DFT results

When gallium at the zinc position (Ga(Zn)) in orthorhombic ZnRb2Po2 (Ibam) (1 in 6) is calculated with r²SCAN, the a-axis lattice constant is 7.723 angstrom, the b-axis lattice constant is 14.99 angstrom, the c is 7.312 angstrom, the mean dopant-site bond length (CN = 4) is 2.923 angstrom and the relative change in volume per atom is 0.952 %. We ran r²SCAN on monoclinic Pd2CaP2 (P2/m) and found that its a-axis lattice constant is 4.104 angstrom, its b-axis lattice constant is 4.104 angstrom and its c is 5.006 angstrom. When lead at the nickel position (Pb(Ni)) in rhombohedral perovskite NiLaO3 (1 in 8) is calculated with r²SCAN, the a-axis lattice constant is 5.516 angstrom, the c is 13.26 angstrom, the mean dopant-site bond length (CN = 6) is 2.118 angstrom and the relative change in volume per atom is 4.679 %. We ran r²SCAN on Pb substituting for Mn in AgCu2MnSe4 (I-42m) (1 in 4) and found that its a-axis lattice constant is 5.677 angstrom, its c is 11.37 angstrom, its mean dopant-site bond length (CN = 4) is 2.692 angstrom and its relative change in volume per atom is 2.699 %. We ran GGA-PBEsol on magnesium at the cobalt position (Mg(Co)) (12-fold site) in cubic Co4N (Pm-3m) (3.12% Mg) and found that its a-axis lattice constant is 3.680 angstrom, its mean dopant-site bond length (CN = 12) is 2.725 angstrom and its relative change in volume per atom is 0.813 %. When Bi substituting for Te (site 1 of 7) in Cd6HgTe7 (P1) (1 in 14) is calculated with r²SCAN, the a-axis lattice constant is 4.593 angstrom, the b-axis lattice constant is 8.046 angstrom, the c is 14.08 angstrom, the mean dopant-site bond length (CN = 4) is 2.858 angstrom and the relative change in volume per atom is 0.338 %. When Se substituting for P in Al8PAs7 (R3) (1 in 4) is calculated with r²SCAN, the a-axis lattice constant is 9.837 angstrom, the c is 12.05 angstrom, the mean dopant-site bond length (CN = 4) is 2.578 angstrom and the relative change in volume per atom is 0.795 %. When hexagonal SnSSe (P6_3mc) is calculated with r2SCAN+D3(BJ), the a-axis lattice constant is 3.743 angstrom and the c is 12.15 angstrom. When monoclinic InCuAu3 (P2_1/c) is calculated with r²SCAN, the a-axis lattice constant is 7.324 angstrom, the b-axis lattice constant is 5.601 angstrom, the c is 8.780 angstrom, the density ρ is 14.86 g/cm^3, the mean NN distance is 2.688 angstrom and the conventional unit cell angle β is 107.3 degrees. We ran r²SCAN on tetragonal Co5Nb4Sb5 (I-4) and found that its a-axis lattice constant is 9.274 angstrom and its c is 5.919 angstrom. When orthorhombic AlIn4P2Sb3 (Imm2) is calculated with HSE, the a-axis lattice constant is 4.380 angstrom, the b-axis lattice constant is 4.407 angstrom, the c is 30.89 angstrom, the density ρ is 5.088 g/cm^3, the mean NN distance is 2.658 angstrom and the shortest interatomic distance d_min is 2.487 angstrom. We ran r²SCAN on tetragonal Al2GaInP4 (P-4m2) and found that its a-axis lattice constant is 3.939 angstrom and its c is 22.35 angstrom.